Sr2HfTiO6 [Pmm2, #25] by PBEsol => volume per atom 12.9 Å^3/atom
Pb3HgSe4 [R-3m] by PBE => directionally averaged hole effective mass (harmonic mean) 0.599 m0
TiAl [P-6m2], at 4 GPa by SevenNet-0 (machine-learned potential) => lowest q = 0 optical phonon frequency ν_opt (minus sign if imaginary) 138.8 cm⁻¹
MgZnSi2N4 [Pc, #7] by AM05 => effective mass of electrons 0.35 m0